Simulation summary

At the r2SCAN+rVV10 shifted to the HSE06 gap level, C9H11ClFNPd in P-1, No. 2 shows a n(0) of 1.81, an electronic contribution to the dielectric constant of 3.26, a refractive index at a wavelength of 589 nm of 1.85, a static electronic birefringence of 0.325, a birefringence at a wavelength of 589 nm of 0.363 and an Abbe number (ν_d) of 26.

According to r2SCAN+rVV10 shifted to the HSE06 gap, C10H12F6NO2P in P-1 has a n(0) of 1.70, an electronic contribution to the dielectric constant of 2.90, a refractive index at a wavelength of 589 nm of 1.77, a static electronic birefringence of 0.412, a birefringence at a wavelength of 589 nm of 0.494 and an Abbe number (ν_d) of 11.

At the r2SCAN shifted to the HSE06 gap level, K2DyHoO4 in P2/m, No. 10 shows a n(0) of 1.80, an electronic contribution to the dielectric constant of 3.25, a refractive index at a wavelength of 589 nm of 1.83, a static electronic birefringence of 0.071, a birefringence at a wavelength of 589 nm of 0.076 and an Abbe number (ν_d) of 43.

According to r2SCAN+U+rVV10 shifted to the HSE06 gap, K2CaVCl6 in Fm-3m has a n(0) of 1.67, an electronic contribution to the dielectric constant of 2.79, a refractive index at a wavelength of 589 nm of 1.69, an Abbe number (ν_d) of 44, a direct-transition absorption onset at α = 1 × 10⁴ cm⁻¹ of 5.22 eV and a calculated offset of the absorption onset above the band gap of 1.06 eV.